First-principles data

At the harmonic transition-state theory on rev-vdW-DF2 level, the reaction AlCl* → Al* + Cl* on Mo(110) (remark: this method missed its lab check on barriers) shows a log10 k_fwd (s⁻¹) at 200 °C of 9.3, a log10 k_fwd (s⁻¹) at 300 °C of 9.8, a log10 k_fwd (s⁻¹) at 400 °C of 10.2, a log10(k_rev/s⁻¹) at 300 °C, per site at unit coverages of 7.6 and a log10 γ at 300 °C, γ = reaction probability per gas-surface collision of 0.0. According to harmonic transition-state theory on optB88-vdW//rev-vdW-DF2, CCHCHC(C)O(ads) → CCHCHCC(ads) + O(ads) on the Ir(211) surface (remark: the same calculation in rev-vdW-DF2 missed its lab check on barriers; the barrier may be far too high, as the path may not begin at the reactant's lowest pose) has a log10 k_fwd (s⁻¹) at 200 °C of -1.3, a log10 k_fwd (s⁻¹) at 300 °C of 1.3, a log10 k_fwd (s⁻¹) at 400 °C of 3.1 and a log10(k_rev/s⁻¹) at 300 °C, per site at unit coverages of -1.1. At the harmonic transition-state theory on RPBE//rev-vdW-DF2 level, the dissociation of adsorbed Ru(PF₃)₄ into adsorbed Ru(PF₃)₃ and adsorbed PF₃ on the Ru/Si-terminated (110) surface of CsCl-type RuSi (remark: the saddle has no imaginary mode on a rigid slab) shows a log10 k_fwd (s⁻¹) at 200 °C of 12.4, a log10 k_fwd (s⁻¹) at 300 °C of 12.4, a log10 k_fwd (s⁻¹) at 400 °C of 12.4 and a log10(k_rev/s⁻¹) at 300 °C, per site at unit coverages of -6.9. At the harmonic transition-state theory on optB88-vdW//rev-vdW-DF2 level, decomposition of adsorbed CHCHCHCHCHCHCHC to adsorbed CHCHCHCH and adsorbed CHCHCHC on Al-terminated θ-CuAl₂(001) (remark: the same calculation in rev-vdW-DF2 missed its lab check on barriers) shows a log10 k_fwd (s⁻¹) at 200 °C of -1.1, a log10 k_fwd (s⁻¹) at 300 °C of 1.5, a log10 k_fwd (s⁻¹) at 400 °C of 3.3 and a log10(k_rev/s⁻¹) at 300 °C, per site at unit coverages of 5.6. According to harmonic transition-state theory on optB88-vdW//rev-vdW-DF2, the reaction Sc(MeCp)* → Sc* + (MeCp)* on Al/Sc-terminated Al3Sc(111) (remark: the same calculation in rev-vdW-DF2 missed its lab check on barriers; a much lower path may exist; DFT didn't follow the whole path) has a log10 k_fwd (s⁻¹) at 200 °C of -8.9, a log10 k_fwd (s⁻¹) at 300 °C of -5.1, a log10 k_fwd (s⁻¹) at 400 °C of -2.5 and a log10(k_rev/s⁻¹) at 300 °C, per site at unit coverages of 6.8. At the harmonic transition-state theory on optB88-vdW//rev-vdW-DF2 level, HCOOH(ads) → CHOH(ads) + O(ads) on the Ru(101̄5) surface (remark: the same calculation in rev-vdW-DF2 missed its lab check on barriers) shows a log10 k_fwd (s⁻¹) at 200 °C of 5.1, a log10 k_fwd (s⁻¹) at 300 °C of 6.4, a log10 k_fwd (s⁻¹) at 400 °C of 7.3, a log10(k_rev/s⁻¹) at 300 °C, per site at unit coverages of 0.5 and a log10 γ at 300 °C, γ = reaction probability per gas-surface collision of -0.2. According to harmonic transition-state theory on r²SCAN+rVV10//rev-vdW-DF2, (CH₃)₃CNH(ads) → CH₃C(CH₃)NH(ads) + CH₃(ads) on mixed-terminated (N/Ti) TiN(100) (remark: the same calculation in rev-vdW-DF2 missed its lab check on barriers) has a log10 k_fwd (s⁻¹) at 200 °C of -3.5, a log10 k_fwd (s⁻¹) at 300 °C of -0.5, a log10 k_fwd (s⁻¹) at 400 °C of 1.5 and a log10(k_rev/s⁻¹) at 300 °C, per site at unit coverages of 3.1. At the harmonic transition-state theory on rev-vdW-DF2 level, *CCHN → *CHC + *N on the Al/Ni-terminated NiAl(110) facet (remark: this method missed its lab check on barriers) shows a log10 k_fwd (s⁻¹) at 200 °C of 0.1, a log10 k_fwd (s⁻¹) at 300 °C of 2.5, a log10 k_fwd (s⁻¹) at 400 °C of 4.2 and a log10(k_rev/s⁻¹) at 300 °C, per site at unit coverages of 0.9.